DFT results

r2SCAN+rVV10 gives orthorhombic RuSb2 (010) on rhombohedral Bi2Te2Se (0001) an interface separation energy of 0.30 J/m^2, a shortest interatomic distance across the interface of 3.19 Å and an interface dipole of 0.14 eV.

r2SCAN with HSE06 band edges gives Au2Pb on diamond(001) (remark: this method failed its lab check) a Schottky barrier to the conduction band of 4.33 eV and a Schottky barrier to the valence band of 0.97 eV.

r2SCAN+rVV10 gives orthorhombic VB (111) on orthorhombic BaI2 (101) (remark: this method failed a lab check: work of separation) an interface separation energy of 0.67 J/m^2.

DFT (r2SCAN) predicts that amorphous HfSiO4 with a Ga3V overlayer (remark: a learned potential made the glass; this method failed a lab check: effective work function on HfO₂) has an effective metal work function of 4.144 eV.

r2SCAN+rVV10 with HSE06 band edges predicts that the monoclinic YNbO4 (22-1)/rhombohedral YOF (0001) heterointerface has a valence band offset of YNbO4 with respect to YOF of -0.06 eV and a conduction band offset of YNbO4 with respect to YOF of -1.53 eV.

r2SCAN+rVV10 with HSE06 band edges gives F-43m CdS(110) on Pca21 HfO2(110) a valence band offset of CdS with respect to HfO2 of 1.37 eV and a conduction band offset of CdS with respect to HfO2 of -2.56 eV.

r2SCAN+rVV10 gives I4/mmm TaNi2(110) on P63/mmc TlInS2(0001) (remark: this method failed a lab check: work of separation) an interface separation energy of 0.81 J/m^2.

r2SCAN+rVV10 predicts that rutile-type RuO2 (100) on cubic AlP (110) (remark: this method failed a lab check: work of separation) has an interface separation energy of 2.11 J/m^2.

r2SCAN with HSE06 band edges predicts that VB2 on Ge(111) (remark: this method failed its lab check) has a Schottky barrier to the conduction band of 0.75 eV and a Schottky barrier to the valence band of -0.10 eV.

r2SCAN with hybrid band edges gives the amorphous Zr0.7Nb0.3O1.31N0.56/GaN interface (remark: a learned potential made the glass; this method failed a lab check: barrier for electrons) a CBO (Zr0.7Nb0.3O1.31N0.56 relative to GaN) of 0.121 eV.

a dielectric-dependent hybrid + SOC gives the interface of La0.5Y0.5Ga0.25Sc0.75O3 with KNb0.5Ta0.5O3 on YScO3(001) a valence band offset of La0.5Y0.5Ga0.25Sc0.75O3 with respect to KNb0.5Ta0.5O3 of -0.002 eV, a calculated band gap of La0.5Y0.5Ga0.25Sc0.75O3 of 6.515 eV and a calculated band gap of KNb0.5Ta0.5O3 of 3.344 eV.

r2SCAN+rVV10 with HSE06 band edges predicts that the monoclinic Bi2Se3O10 (100)/tetragonal Si3Ge (110) [diamond structure (100)] heterointerface has a valence band offset of Bi2Se3O10 with respect to Si3Ge of -1.54 eV.

HSE06 + SOC gives the interface of GaAs with Sn0.0625Ge0.9375 on GaAs(110) (remark: this method failed a lab check: barrier for electrons) a conduction band offset of Sn0.0625Ge0.9375 with respect to GaAs of -0.096 eV.

r2SCAN+rVV10 with HSE06 band edges predicts that F-43m SiGe(110) on P-4m2 Ga2AsP(112) [zincblende (110)], fit 2 (remark: not checked against measurements) has a valence band offset of SiGe with respect to Ga2AsP of 0.49 eV and a conduction band offset of SiGe with respect to Ga2AsP of -0.26 eV.

r2SCAN+rVV10 predicts that orthorhombic NiSi (001) on t-ZrO2 (001) (remark: this method failed a lab check: work of separation) has an interface separation energy of 1.60 J/m^2.

DFT (r2SCAN) gives TiSi2 on Si(001), with segregated La an areal energy density of the interface of 1.23 J/m^2.

r2SCAN+rVV10 predicts that Ta (110) in contact with LaPO4 (001) has an interface spacing of 1.70 Å.

r2SCAN with HSE06 band edges gives the YB12/Ga2AsP (110) contact (remark: this method failed its lab check) a Schottky barrier to the conduction band of 0.74 eV and a Schottky barrier to the valence band of 1.07 eV.

r2SCAN+rVV10 gives a bilayer with HfNBr on top of MoTe2 a binding energy per unit area of 15.10 meV Å⁻², an interlayer separation of 3.706 Å and an interface dipole of -0.102 eV.

r2SCAN+rVV10 with HSE06 band edges predicts that Zr (0001) in contact with La2O3 (0001) has a Schottky barrier to the conduction band of 1.07 eV.

DFT (r2SCAN) predicts that the Ti3Pd5/BP (001) contact has an areal energy density of the interface of 0.37 J/m^2.

DFT (r2SCAN) predicts that the NbSn2/Si (111) contact has an areal energy density of the interface of 1.51 J/m^2.

r2SCAN+rVV10 with dielectric-dependent hybrid r2SCAN band edges gives the cubic CuI (110)/chalcopyrite CuAlTe2 (110) heterointerface (remark: not checked against measurements) a valence band offset of CuI with respect to CuAlTe2 of -0.54 eV and a conduction band offset of CuI with respect to CuAlTe2 of 0.17 eV.

r2SCAN+rVV10 predicts that face-centered cubic Pb (110) on monoclinic GaTe (20-1) has a shortest interatomic distance across the interface of 3.43 Å and an interface dipole of -0.08 eV.